| formula | case | theory | remark | calculated mean height above the valence band edge of the majority-spin impurity band in the forbidden gap [eV] | calculated in-gap impurity band minimum above the VBM (majority spin) [eV] | calculated energy from the top of the valence band to the top of the majority-spin impurity band within the bandgap [eV] | fractional occupation of the majority-spin impurity band in the band gap [%] | fraction of the majority-spin in-gap impurity band localized on Ge [%] | proportion of the impurity-induced majority-spin gap states on the germanium atom's nearest neighbours [%] |
|---|---|---|---|---|---|---|---|---|---|
| crystalline GaP (F-43m) containing 6.25 Ge_Ga impurities per hundred Ga sites (1.5×10²¹ cm⁻³) | periodic array of neutral dopants, at the undoped r2SCAN lattice, no spin-orbit coupling | HSE06 on r2SCAN geometries | not checked against measurements; its carriers are neither clearly free nor bound | 2.08 | 1.69 | 2.29 | 95 | 19 | 27 |